[r2SCAN] ScZr5N6 [C2/m], dilute Cd solute: heat of solution of Cd on Zr's site = 1.71 eV, heat of solution of Cd on Zr's site at saturation = 1.71 eV, change of volume by one atom of Cd on Zr's site = 2.5 Å³